In-Ga-Zn oxide (amorphous, 1:4:1 metal atomic ratio), Ga atom (bonded to 3 O and 1 H; to 4 O without the defect; 1.48 Å from the defect) at an O vacancy holding one H (charge -1; as H on metal; the missing O was bonded to 2 Ga and 1 Zn; nearest metals Ga at 1.5 Å, Ga at 1.5 Å, Zn at 2.1 Å, Zn at 3.5 Å and Zn at 3.6 Å) / r²SCAN (remark: not checked against measurements; a learned potential made the glass; metals trap two of the electrons, and in HSE06 such forms are almost never as stable as charge +1; without the cell's charged background, about 0.2 eV higher per unit of positive charge; with the core hole its sign may differ) / initial-state Ga 1s binding-energy shift (relative to its element's mean in the defect-free film) -0.26 eV / initial-state Ga 1s binding-energy shift (relative to the same atom without the defect) -0.06 eV
amorphous Ga-Zn oxide (Ga:Zn = 5:1), Ga atom (with a share of the trapped electrons; neighbours O at 1.90, 1.90 and 1.96 Å; nearest metal Ga at 2.64 Å; 1.52 Å from the defect) at an O vacancy (charge 0; the missing O was bonded to 3 Ga; nearest metals Ga at 1.5 Å, Ga at 1.8 Å, Ga at 2.4 Å, Zn at 3.2 Å and Ga at 3.5 Å) / r²SCAN (remark: not checked against measurements; a learned potential made the glass; with the core hole its sign may differ) / initial-state Ga 1s binding-energy shift (relative to its element's mean in the defect-free film) 0.19 eV / initial-state Ga 1s binding-energy shift (relative to the same atom without the defect) 0.01 eV
amorphous Ga$_2$O$_3$, Ga atom (bonded to 5 O; 3.31 Å from the defect) at an O vacancy (charge +2; the missing O was bonded to 3 Ga; nearest metals Ga at 1.4 Å, Ga at 2.0 Å, Ga at 2.3 Å, Ga at 2.7 Å and Ga at 3.3 Å) / r²SCAN (remark: not checked against measurements; a learned potential made the glass; without the cell's charged background, about 0.2 eV higher per unit of positive charge; with the core hole its sign may differ) / initial-state Ga 1s binding-energy shift (relative to its element's mean in the defect-free film) -0.16 eV / initial-state Ga 1s binding-energy shift (relative to the same atom without the defect) -0.32 eV
amorphous ternary oxide containing indium and gallium in a mole ratio of 1 to 5, Ga atom (bonded to 4 O; 3.88 Å from the defect) at an O vacancy (charge +2; the missing O was bonded to 3 Ga; nearest metals Ga at 2.1 Å, Ga at 2.3 Å, Ga at 2.7 Å, Ga at 2.7 Å and Ga at 3.8 Å) / r²SCAN (remark: not checked against measurements; a learned potential made the glass; without the cell's charged background, about 0.2 eV higher per unit of positive charge; with the core hole its sign may differ) / initial-state Ga 1s binding-energy shift (relative to its element's mean in the defect-free film) -0.35 eV / initial-state Ga 1s binding-energy shift (relative to the same atom without the defect) -0.04 eV